Calculated properties

[LAK on r2SCAN geometries] In-Ga-O in the amorphous phase (In:Ga at. ratio 1:1), O atom (bonded to 1 In and 2 Ga; 3.14 Å from the defect) at an O vacancy (charge 0; the missing O was bonded to 2 In and 1 Ga; nearest metals In at 1.8 Å, In at 2.3 Å, Ga at 3.0 Å, Ga at 3.1 Å and Ga at 3.3 Å) (remark: such values missed their lab check; a learned potential made the glass): quadrupole coupling C_Q of ¹⁷O = 5.09 MHz